Computed values

GaN, As_N–As_N pair, charge +1, spin 1/2, about Cs symmetry, nucleus: Ga with 3 N at 1.92 Å and 1 As at 2.34 Å, 2.34 Å from the atom with the most spin, mean of 2 alike
functional: HSE06
quadrupole coupling eQVzz/h of ⁶⁹Ga: 28.1 MHz
field-gradient asymmetry η: 0.07
net spin on the atom (in its Voronoi cell): 0.069 electrons
net s spin on the atom (in its PAW sphere): 0.007 electrons
net p spin on the atom (in its PAW sphere): 0.036 electrons
net d spin on the atom (in its PAW sphere): 0.010 electrons

bare Co(0001), C atom (bonded to H and 2 C, and to Co of the surface; C-C 1.43 to 1.44 Å, C-surface Co 2.02 Å; one of 2 alike) of intact adsorbed PhSH, coverage 1.19 per nm²
functional: r2SCAN ΔSCF on r2SCAN+rVV10 geometries
remark: not checked against measurements; at best metastable, as a reacted form is lower
core-level C 1s binding-energy shift (relative to C bonded to H and 2 C in gaseous PhSH, C-C 1.39 Å, the higher in binding energy of 2 such, after adding the adsorbate-free surface's work function): -1.01 eV
initial-state part of the C 1s shift (relative to C bonded to H and 2 C in gaseous PhSH, C-C 1.39 Å, the higher in binding energy of 2 such, after adding the adsorbate-free surface's work function): 1.88 eV
final-state (screening) part of the C 1s shift (relative to C bonded to H and 2 C in gaseous PhSH, C-C 1.39 Å, the higher in binding energy of 2 such, after adding the adsorbate-free surface's work function): -2.89 eV

[Ru(OH)4(H2O)2](aq) + C2H5NO2 ⇌ [Ru(C2H4NO2)(OH)3(H2O)](aq) + 2 H2O, ligand, in any protonation state: glycinate
functional: r2SCAN-D4/SMD//B3LYP-D4 with no outer waters
remark: not checked against measurements, and ωB97M-V/SMD's mean absolute error on binding constants is 9.3 log units
log10 of the equilibrium constant at 25 °C: 11.3

adsorbate-free Al(111) surface, ordered monolayer of the phosphonic acid C2H7O3P (R-PO(OH)2 → RPO3H* + ½ H2, R = ethyl), 4.15 molecules per nm², 2 per cell
functional: r2SCAN+rVV10 on rev-vdW-DF2 geometries
remark: not checked against measurements; a thicker slab binds a little more weakly
reaction energy per molecule (from the uncoated surface and the gas, negative if favourable): -2.63 eV

MgO, Li_Mg–Li_Mg pair, charge 0, spin 1, about D2h symmetry, nucleus: O with 6 Mg at 2.10 to 2.17 Å, 2.77 Å from the atom with the most spin, mean of 2 alike
functional: r2SCAN on HSE06 geometries
remark: HSE06, which gave the structure, may spread the hole too far; in a test radical the isotropic part was over 25% off the all-electron value
isotropic ¹⁷O hyperfine coupling a: -9.13 MHz
axial ¹⁷O hyperfine coupling b (A∥ = a + 2b): -10.1 MHz

gaseous BMe2I, name: iododimethylborane
functional: binary-encounter-Bethe (BEB) theory on G0W0 levels//ωB97X-D3(BJ)
remark: not checked against measurements
electron-impact ionization rate coefficient (Maxwellian electrons, kT = 2 eV): 5.3e-16 m³/s
electron-impact ionization rate coefficient (Maxwellian electrons, kT = 3 eV): 3.9e-15 m³/s
electron-impact ionization rate coefficient (Maxwellian electrons, kT = 5 eV): 2.3e-14 m³/s
electron-impact ionization rate coefficient (Maxwellian electrons, kT = 10 eV): 1.1e-13 m³/s

zinc-blende ZnS (space group F-43m), Ir on Zn's site
functional: r2SCAN with HSE06 band edges
highest stable charge: 2 e

SiHF3 adsorbed on Co/Si-terminated CoSi2(110)
functional: r2SCAN+rVV10//rev-vdW-DF2
remark: the same calculation in rev-vdW-DF2 missed its lab check
adsorption energy (negative if bound): -0.29 eV
formation energy (against HF(g), SiH4(g) and H2(g)): -4.44 eV

the reaction Ir(EtCp)(chd)* → Ir(EtCp)* + chd* on Ir(111) precovered with 5.6 CO per nm², 1.61 nm² cell, chd: 1,3-cyclohexadiene
functional: optB88-vdW//rev-vdW-DF2
remark: the same calculation in rev-vdW-DF2 missed its lab check on clean surfaces' barriers; the barrier may be too high, as the path starts above the reactants' lowest state; the clean surface's value is doubtful; DFT didn't follow the whole path
energy of the transition state less that on the clean surface, both relative to the gas: 0.63 eV

hydroxylated hexagonal La2O3(0001) surface at a coverage of 10.0 OH nm⁻², O atom (in CHO2; bonded to C, and to La of the surface; accepting 3 H bonds from O) of reacted HCOOH (split into CHO2 (on La) and H (on O)), coverage 0.83 per nm²
functional: HSE06 ΔSCF on r2SCAN+rVV10 geometries
remark: not checked against measurements; one of several forms of this termination; the surface is metastable, as it has a lower form; other products may be lower; a little less sure, as it converged slowly
core-level O 1s binding-energy shift (relative to O bonded to C in gaseous HCOOH): -3.79 eV

missing Ga atom near the Al2O3/Ga-terminated GaAs(001) interface, 3.2 Å into the GaAs from interface 1, the upper cation-terminated (001) face of GaAs against Al2O3, at a site bonded to 4 As
functional: HSE06
remark: one site in one model; the defect moves or rebonds away from this site
net spin moment (charge state +3): 0.00 μB
shortest distance across the vacancy, As-As (charge state +3): 2.51 Å

cubic AsB (space group No. 216), Ta_i diffusion, path: the lowest for long-range travel, charge +1
functional: PBEsol
remark: not checked against measurements
lowest principal value of the saddle's elastic dipole less the ground state's orientation average (positive if it expands the crystal): -9.4 eV
middle principal value of the saddle's elastic dipole less the ground state's orientation average (positive if it expands the crystal): -0.4 eV
highest principal value of the saddle's elastic dipole less the ground state's orientation average (positive if it expands the crystal): 15.8 eV

m-HfO2, F_O–Sr_Hf pair, in its lowest form at each charge
functional: HSE06
remark: not checked against measurements
change in formation energy at a hydrostatic volume change of -1.5% (charge -1, Fermi level at the valence band top): 257 meV
change in formation energy at a hydrostatic volume change of +1.5% (charge -1, Fermi level at the valence band top): -258 meV
change in formation energy at -2% biaxial strain in the (001) plane (charge -1, Fermi level at the valence band top): 507 meV
change in formation energy at +2% biaxial strain in the (001) plane (charge -1, Fermi level at the valence band top): -487 meV
change in formation energy at -1% strain under uniaxial stress along [100] (charge -1, Fermi level at the valence band top): 120 meV
change in formation energy at +1% strain under uniaxial stress along [100] (charge -1, Fermi level at the valence band top): -128 meV

reaction HCOOH* → HCO* + OH* on Rh(211) precovered with 1.7 (MeCp) per nm², 1.78 nm² cell
functional: rev-vdW-DF2
remark: this method missed its lab check on clean surfaces' barriers; the layer has a lower arrangement that the search missed
activation barrier from the adsorbed reactant: 0.54 eV

otherwise H-terminated Si(001)-(2×1) with rebonded SB steps, reaction SbH3(g) → SbH2* + H* (dissociative adsorption) at the two atoms of the upper terrace's last dimer (bare Si and bare Si), 4.73 nm² cell
functional: HSE06-D3(BJ)//r2SCAN+rVV10
remark: not checked against measurements
adsorption energy before reaction (negative if bound): -0.46 eV
reaction energy (from the separated reactants to the product): -2.75 eV

hydroxylated anatase TiO2(001), with 4.7 terminal OH per nm², surface Ti atom (bonded to 6 O; 1.6 Å below the adsorbate-free surface's top heavy atom) beside intact adsorbed HfCl4, coverage 0.78 per nm²
functional: PBEsol ΔSCF on r2SCAN+rVV10 geometries
remark: its lab check passed, but had no case like this; the real surface's full reconstruction is left out; less sure, as electrons probably drifted into a level that the hole pulls down; less sure for a transition metal in a compound
core-level Ti 2p3/2 binding-energy shift (relative to the substrate's own line): 0.16 eV

single S atom adsorbed on clean ZrN(100)
functional: transition-state theory on RPBE with r2SCAN+rVV10's prefactor
remark: the same calculation in r2SCAN+rVV10 missed its lab check on barriers; the program warned about an electronic state; only a scale, as the barrier is under 3 kT
rate per path of hopping in the easiest direction (250 °C): 4.6e+11 s⁻¹
rate per path of hopping in the easiest direction (400 °C): 8.1e+11 s⁻¹

pristine (110) surface of rutile SnO2, ordered monolayer of the phosphonic acid C11H23O3P (R-PO(OH)2 → RPO3H* + H*, R = undec-10-enyl, H* on a surface anion), 2.33 molecules per nm², 1 per cell
functional: r2SCAN+rVV10 on rev-vdW-DF2 geometries
remark: this kind of calculation missed its lab check; sensitive to the slab's thickness; such changes were mostly too negative; protons moved, so the layer isn't quite the equation's product
change in work function on coating (the step in the vacuum level, with no band bending): -1.17 eV

interstitial H near the interface of Al2O3 on 4H-SiC(0001), 0.2 Å into the amorphous Al2O3 from interface 2, the C face, (000-1), of 4H-SiC against Al2O3, bonded to 1 C at charge +1, bonded to 1 C at charge -1, Fermi level at the VBM of 4H-SiC, against H2 molecules
functional: HISS
remark: one site in one model; includes a wider rearrangement of the stack; not converged with the cell's size; not checked against measurements
formation energy (charge +1): -2.14 eV
formation energy (charge -1): -0.25 eV

zincblende Si0.5Ge0.5, Fe_Si, an ordered alloy, charge 0, spin 2, about C3v symmetry, nucleus: Si with 4 Ge at 2.40 to 2.42 Å, 3.88 Å from the atom with the most spin, mean of 3 alike
functional: PBEsol on HSE06 geometries
remark: not a gapped ground state in this method
net spin on the atom (in its Voronoi cell): 0.015 electrons

wurtzite AlN with Mg on 8.33% of the cation sites and Hf on 8.33% of the cation sites, (0001) film at 0% biaxial strain, one quasi-random Al40Mg4Hf4N48 cell, uniform polarization reversal through the layered hexagonal structure
functional: r²SCAN
remark: the same calculation in r2SCAN+rVV10 missed its lab check; real films switch at far lower fields
intrinsic coercive field from the path's steepest slope (forward): 29.9 MV/cm
intrinsic coercive field from the path's steepest slope (backward): 29.0 MV/cm

gaseous GeMe(OH)2, name: dihydroxo(methyl)germanium
functional: G0W0@ωB97X-D3(BJ)//ωB97X-D3(BJ)
remark: not checked against measurements
binding energy of occupied level 13 (counted from the highest, with levels of like energy grouped): 22.9 eV
binding energy of occupied level 14 (counted from the highest, with levels of like energy grouped): 30.5 eV
binding energy of occupied level 15 (counted from the highest, with levels of like energy grouped): 31.0 eV

antiparallel bilayer of GaSe-type InS on ZrSe2 sliding from AbC AccA to AbC BaaB stacking, sites lettered from the bottom, anions in capitals, strained to a common lattice
functional: LDA
remark: not checked against measurements
peak interlayer shear stress (out of AbC AccA stacking): 409 MPa

ordered Ga0.25Al0.75P (space group No. 215), Mo_i, an ordered alloy
functional: r2SCAN with HSE06 band edges
remark: a lower state may be missing; less sure for a partly filled d or f shell
transition level above valence band (+2/+1): 0.58 eV
transition level below conduction band (+2/+1): 1.72 eV
transition level above valence band (+1/0): 1.15 eV
transition level below conduction band (+1/0): 1.15 eV

HfO2(-111) (monoclinic, fluorinated surface, 18.3 F/nm²), reaction Hf* + 4 F* + 3 H(Me2amd)(g) → Hf vacancy + HfF(Me2amd)3(g) + 3 HF(g) (Me2amd = N,N'-dimethylacetamidinate) at a top Hf atom (originally bonded to 6 F; already out on the surface, 6.3 Å from its lattice site), in a rebuilt form of the surface, 1.31 nm² cell
functional: r2SCAN+rVV10
remark: this method missed its lab check on which materials etch; the surface has many rebuilt forms, and lower ones may exist; the surface is metastable, as it has a lower form
overall reaction energy per atom removed: 3.84 eV

bare InAs(110), surface In atom (bonded to 3 As, and to O of the adsorbate; 0.3 Å below the adsorbate-free surface's top heavy atom) beside the adsorbed product of the step MeOH → OMe* + H* (MeOH dissociates at a bond to H), coverage 0.64 per nm²
functional: HSE06 ΔSCF on r2SCAN+rVV10 geometries
remark: its lab check passed, but had no case like this; the product may have lower forms
core-level In 3d5/2 binding-energy shift (relative to the substrate's own line): -0.23 eV

CSi (space group No. 216), lithium interstitial at the Si-core 30-degree Shockley partial, Burgers vector 1/6⟨112⟩, line along ⟨110⟩, glide plane (111), core structure: glide set, with its core atoms paired along the line, one defect per 12.3 Å of line
functional: r²SCAN
remark: this method missed its lab check in Si
binding energy to the dislocation (positive if they attract, charge +1): 0.83 eV

added oxygen atom in amorphous VN, begun with parallel moments, mean over cells, most stable site half filled in equilibrium with ideal triplet O2 gas
functional: r2SCAN on rescaled PBEsol geometries
remark: not checked against measurements; this functional tends to overestimate metals' moments; a most stable site has a host atom moved to another place, and a lower one may have been missed; the glass itself settled at a site, which makes this unsure; the magnetic state may change with the impurity at a site; a learned potential made the glass
log10 of the gas pressure in bar (25 °C): -109.2
log10 of the gas pressure in bar (100 °C): -85.3
log10 of the gas pressure in bar (400 °C): -43.1

Si3N4 on polar Al0.25Ga0.75N surfaces, N atom (bonded to 3 Si at 1.66 to 1.85 Å; 1.7 Å from the defect's centre; 3.6 Å into the amorphous Si3N4 from the interface at the N face (000-1) of Al0.25Ga0.75N) at a Si dangling bond (backed by three N) (charge +1; 4.9 Å into the amorphous Si3N4 from the interface at the N face (000-1) of Al0.25Ga0.75N) in a stack
functional: HSE06 ΔSCF
remark: atoms' shifts narrowly missed their lab check; one small model of the interface; includes this model's interface dipole
core-level N 1s binding-energy shift (relative to the mean line inside the Al0.25Ga0.75N without the defect): 1.27 eV

•N≡Ga3 dangling bond with an added F, near the interface of SiO2 on polar-face GaN, 1.0 Å into the GaN from interface 2, the N face, (000-1), of GaN against SiO2
functional: HSE06
remark: one site in one model; the site was built around H, so may be tight; a lower structure may be missing; the passivant doesn't stay bonded at the defect; the defect moves or rebonds away from this site; not checked against measurements
binding energy (positive if bound) relative to interstitial F 4.9 Å into the GaN (Fermi level at the CBM of GaN): 0.90 eV

cubic CTa, Nb–vacancy pair moving on the Ta sublattice, path: the lowest for long-range travel
functional: RPBE
remark: a rival form or path lies close; not checked against measurements
migration volume (positive if pressure raises the barrier): 7.9 Å³
slope of the migration barrier with tensile biaxial strain in the (001) plane (minimum over orientations): -436 meV/%
slope of the migration barrier with tensile biaxial strain in the (001) plane (maximum over orientations): -158 meV/%
slope of the migration barrier with tensile strain under uniaxial stress along [100] (minimum over orientations): -185 meV/%
slope of the migration barrier with tensile strain under uniaxial stress along [100] (maximum over orientations): 51 meV/%

Ta segregated to the coincidence interface between Ru(0001) and N-terminated wurtzite AlN(000-1), one solute atom per 0.76 nm², matched at 4:3 surface cells, rotated by 30°, AlN strained by 0.5% and 0.5%
functional: r²SCAN
remark: this method missed its lab check; an idealized interface, with no sites tried inside the AlN
Rice-Wang change in the work of separation per solute atom (negative if embrittling) (solute on the Ru fracture surface): 1.08 eV
change in the work of separation per area (solute on the Ru fracture surface): 0.23 J/m²